Computed values

An O atom (bonded to 1 In and 2 Ga; 2.74 Å from the defect) at interstitial H (charge -1; as H on metal; nearest metals Ga at 1.7 Å, Ga at 1.8 Å, Ga at 2.5 Å, In at 2.8 Å and Ga at 3.2 Å) in InGaZnO₄ (amorphous, quench rate = 270 K/ps) was studied in r²SCAN (remark: such values missed their lab check; a learned potential made the glass; usually not the lowest form at this charge; includes a lasting rearrangement of the glass), where its ¹⁷O quadrupolar coupling constant C_Q equals 5.32 MHz and its electric field gradient asymmetry parameter equals 0.26.